DFT-PBEsol run on ZrO₂ in the antipolar Pbca structure with a cation-site Ti doping level of 6.25%, Zr₃₀Ti₂O₆₄ SQS supercell, one configuration, matched to the polar phase's (111) plane at 0% biaxial strain, own lowest-energy orientation (remark: not checked against measurements) finished: ΔE relative to the polar Pca2_1 film = -7.2 meV per formula unit
DFT (LDA) run on HfO₂:Ca (Pca2₁, 3.12% cation-site substitution, 1.56% of O sites vacant for charge balance), Hf₃₁CaO₆₃ SQS supercell, one configuration, matched to the polar phase's (111) plane at -3% biaxial strain, own lowest-energy orientation (remark: not checked against measurements) finished: ΔE relative to the polar Pca2_1 film = -0.5 meV per formula unit
HSE06 on r²SCAN+rVV10 geometries run on ZrO₂ in the tetragonal P42/nmc structure with Sc replacing 6.25% of the cations, charge-balanced by vacancies on 1.56% of the O sites, Zr₃₀Sc₂O₆₃ SQS supercell, one configuration, matched to the polar phase's (111) plane at 0% biaxial strain, own lowest-energy orientation (remark: the same calculation in r2SCAN+rVV10 missed its lab check) finished: ΔE relative to the polar Pca2_1 film = 18.3 meV per formula unit
r²SCAN+rVV10 run on ZrO₂:Mg (Pca2₁, 3.12% cation-site substitution, 1.56% of O sites vacant for charge balance), Zr₃₁MgO₆₃ SQS supercell, one configuration, matched to the polar phase's (111) plane at +1% biaxial strain, own lowest-energy orientation (remark: not checked against measurements) finished: ΔE relative to the polar Pca2_1 film = 0.0 meV per formula unit
HSE06 on r²SCAN+rVV10 geometries run on antipolar o-HfO₂ (Pbca) with 6.25% Al cation substitution compensated by 1.56% vacancies on the O sublattice, Hf₃₀Al₂O₆₃ SQS supercell, one configuration, matched to the polar phase's (111) plane at +1% biaxial strain, own lowest-energy orientation (remark: not checked against measurements) finished: ΔE relative to the polar Pca2_1 film = 10.2 meV per formula unit
DFT-PBEsol run on HfO₂ (Pbcn, SG 60), film constrained in plane to the (111) net of the polar phase, biaxially strained by +3%, in its own energetically favored orientation (remark: not checked against measurements) finished: ΔE relative to the polar Pca2_1 film = 25.9 meV per formula unit
DFT-r2SCAN run on Hf₀.₅Zr₀.₅O₂ with the tetragonal P42/nmc structure, Hf₁₆Zr₁₆O₆₄ SQS supercell, one configuration, matched to the polar phase's (001) plane at -2% biaxial strain, own lowest-energy orientation (remark: the same calculation in r2SCAN+rVV10 missed its lab check) finished: ΔE relative to the polar Pca2_1 film = 49.9 meV per formula unit
DFT-r2SCAN run on Ti-doped polar orthorhombic Hf₀.₅Zr₀.₅O₂ (Pca2₁) with Ti on 6.25% of cation sites, Hf₁₅Zr₁₅Ti₂O₆₄ SQS supercell, one configuration, matched to the polar phase's (111) plane at -2% biaxial strain, own lowest-energy orientation (remark: not checked against measurements) finished: ΔE relative to the polar Pca2_1 film = -0.3 meV per formula unit
DFT-r2SCAN run on antipolar o-Hf₀.₅Zr₀.₅O₂ (Pbca) with 6.25% Y cation substitution compensated by 1.56% vacancies on the O sublattice, Hf₁₅Zr₁₅Y₂O₆₃ SQS supercell, one configuration, matched to the polar phase's (111) plane at 0% biaxial strain, own lowest-energy orientation (remark: not checked against measurements) finished: ΔE relative to the polar Pca2_1 film = -9.2 meV per formula unit
DFT (LDA) run on Ge-doped polar orthorhombic Hf₀.₅Zr₀.₅O₂ (Pca2₁) with Ge on 6.25% of cation sites, Hf₁₅Zr₁₅Ge₂O₆₄ SQS supercell, one configuration, matched to the polar phase's (001) plane at 0% biaxial strain, own lowest-energy orientation (remark: not checked against measurements) finished: ΔE relative to the polar Pca2_1 film = 0.0 meV per formula unit
DFT-PBEsol run on Hf₀.₅Zr₀.₅O₂:Mg (3.12 cat%) in the monoclinic P21/c phase with compensating V_O on 1.56% of sites, Zr₁₆Hf₁₅MgO₆₃ SQS supercell, one configuration, matched to the polar phase's (111) plane at -2% biaxial strain, own lowest-energy orientation (remark: not checked against measurements; the monoclinic phase is strongly distorted) finished: ΔE relative to the polar Pca2_1 film = 2.8 meV per formula unit
DFT-r2SCAN run on ZrO₂:Ba (Pca2₁, 3.12% cation-site substitution, 1.56% of O sites vacant for charge balance), Zr₃₁BaO₆₃ SQS supercell, one configuration, matched to the polar phase's (111) plane at +2% biaxial strain, own lowest-energy orientation (remark: not checked against measurements) finished: ΔE relative to the polar Pca2_1 film = 0.0 meV per formula unit
HSE06 on r²SCAN+rVV10 geometries run on m-ZrO₂ (P21/c), film constrained in plane to the (001) net of the polar phase, biaxially strained by -3%, in its own energetically favored orientation (remark: not checked against measurements) finished: ΔE relative to the polar Pca2_1 film = -49.7 meV per formula unit
r²SCAN+rVV10 run on ZrO₂:Ca (Pca2₁, 3.12% cation-site substitution, 1.56% of O sites vacant for charge balance), Zr₃₁CaO₆₃ SQS supercell, one configuration, matched to the polar phase's (111) plane at 0% biaxial strain, own lowest-energy orientation (remark: not checked against measurements) finished: ΔE relative to the polar Pca2_1 film = 0.0 meV per formula unit
DFT-PBEsol run on tetragonal (P42/nmc) HfO2 with Mg on 3.12% of the cation sites and compensating vacancies on 1.56% of the O sites, clamped to the polar phase's (111) plane at -2% biaxial strain, in its own lowest orientation, one quasi-random Hf31MgO63 cell (remark: the same calculation in r2SCAN+rVV10 missed its lab check; the tetragonal cell is distorted, and is tetragonal only on average) finished: ΔE relative to the polar Pca2_1 film = 33.7 meV per formula unit
DFT-PBEsol run on Y- and Ta-codoped o-ZrO₂ (Pca2₁), Y at 6.25% and Ta at 6.25% of the cation sublattice, Zr₂₈Y₂Ta₂O₆₄ SQS supercell, one configuration, matched to the polar phase's (001) plane at 0% biaxial strain, own lowest-energy orientation (remark: not checked against measurements) finished: ΔE relative to the polar Pca2_1 film = 0.0 meV per formula unit
DFT (LDA) run on tetragonal P42/nmc ZrO₂ with Ce substituting 6.25% of the cations, Zr₃₀Ce₂O₆₄ SQS supercell, one configuration, matched to the polar phase's (111) plane at 0% biaxial strain, own lowest-energy orientation (remark: the same calculation in r2SCAN+rVV10 missed its lab check) finished: ΔE relative to the polar Pca2_1 film = -0.7 meV per formula unit
r²SCAN+rVV10 run on ZrO₂:Sr (3.12 cat%) in the monoclinic P21/c phase with compensating V_O on 1.56% of sites, Zr₃₁SrO₆₃ SQS supercell, one configuration, matched to the polar phase's (111) plane at +3% biaxial strain, own lowest-energy orientation (remark: not checked against measurements) finished: ΔE relative to the polar Pca2_1 film = -36.7 meV per formula unit
HSE06 on r²SCAN+rVV10 geometries run on monoclinic (P21/c) Hf0.5Zr0.5O2 with Gd on 6.25% of the cation sites and compensating vacancies on 1.56% of the O sites, clamped to the polar phase's (111) plane at +3% biaxial strain, in its own lowest orientation, one quasi-random Hf15Zr15Gd2O63 cell (remark: not checked against measurements) finished: ΔE relative to the polar Pca2_1 film = -35.1 meV per formula unit
r²SCAN+rVV10 run on antipolar orthorhombic (Pbca) HfO2 with Si on 6.25% of the cation sites, clamped to the polar phase's (111) plane at -1% biaxial strain, in its own lowest orientation, one quasi-random Hf30Si2O64 cell (remark: not checked against measurements) finished: ΔE relative to the polar Pca2_1 film = 8.4 meV per formula unit
DFT-PBEsol run on Hf₀.₅Zr₀.₅O₂ in the antipolar Pbca structure with a cation-site Ce doping level of 6.25%, Hf₁₅Zr₁₅Ce₂O₆₄ SQS supercell, one configuration, matched to the polar phase's (001) plane at -1% biaxial strain, own lowest-energy orientation (remark: not checked against measurements) finished: ΔE relative to the polar Pca2_1 film = -14.5 meV per formula unit
DFT-r2SCAN run on tetragonal (P42/nmc) Hf0.5Zr0.5O2 with Al on 6.25% of the cation sites and compensating vacancies on 1.56% of the O sites, clamped to the polar phase's (111) plane at +1% biaxial strain, in its own lowest orientation, one quasi-random Hf15Zr15Al2O63 cell (remark: the same calculation in r2SCAN+rVV10 missed its lab check; the tetragonal cell is distorted, and is tetragonal only on average) finished: ΔE relative to the polar Pca2_1 film = 15.4 meV per formula unit
HSE06 on r²SCAN+rVV10 geometries run on antipolar o-Hf₀.₅Zr₀.₅O₂ (Pbca) with 3.12% Ca cation substitution compensated by 1.56% vacancies on the O sublattice, Zr₁₆Hf₁₅CaO₆₃ SQS supercell, one configuration, matched to the polar phase's (111) plane at -3% biaxial strain, own lowest-energy orientation (remark: not checked against measurements) finished: ΔE relative to the polar Pca2_1 film = -19.4 meV per formula unit
DFT-r2SCAN run on ZrO₂ in the antipolar Pbca structure with a cation-site Ge doping level of 6.25%, Zr₃₀Ge₂O₆₄ SQS supercell, one configuration, matched to the polar phase's (001) plane at 0% biaxial strain, own lowest-energy orientation (remark: not checked against measurements) finished: ΔE relative to the polar Pca2_1 film = 31.6 meV per formula unit